Computed values

[HSE06 hybrid DFT] MnCu2SnTe3Se [Cm]: E_f = -0.42 eV/atom
[SevenNet-0 (machine-learned potential)] LiMgN3O6 [R3m]: frequency of the lowest Γ-point optical mode (negative values denote imaginary frequencies) = 76.37 cm⁻¹
[r2SCAN meta-GGA] Sc6Ru2Li3Ag [I4mm]: atomic volume = 19.5 Å^3/atom
[HSE06 hybrid DFT] Fr2BaPbF6 [R3]: calculated bandgap = 5.99 eV
[DFT (PBEsol)] YCoAl5 [P4/mmm], +3% uniaxial strain along [100]: frequency of the lowest Γ-point optical mode (negative values denote imaginary frequencies) = 146.6 cm⁻¹
[AM05] Ta2NbSi [Ama2]: E_f = -0.37 eV/atom
[DFT (PBEsol)] Rb5NaSOTe [P4mm]: atomic volume = 40.9 Å^3/atom
[r2SCAN meta-GGA] Sc6O [P-31m], at 0.5 GPa: lattice parameter along the a axis = 5.690 Å, cell length c = 5.204 Å, mass density = 3.252 g/cm^3, mean NN distance = 2.238 Å, d_min(Sc–first shell) = 2.238 Å, distance from Sc to its farthest first-shell neighbor = 2.238 Å
[DFT-LDA] CdAu2F8 [C2/m] (remark: doubtful): harmonic average of the effective mass of holes over crystal directions = 2.772 m₀
[revTPSS] ZnCd3Te4 [R3m]: harmonic average of the effective mass of holes over crystal directions = 0.187 m₀
[DFT (PBEsol)] Rh2Ni3 [Immm], -1.5% biaxial strain in the (100) plane: atomic volume = 11.5 Å^3/atom
[r2SCAN meta-GGA] ordered TiPtSn0.5Si0.5 [P-4m2]: mass density = 9.570 g/cm^3, mean NN distance = 2.592 Å, mean Sn–neighbor distance (4 nearest neighbors) = 2.678 Å, mean Si–neighbor distance (4 nearest neighbors) = 2.550 Å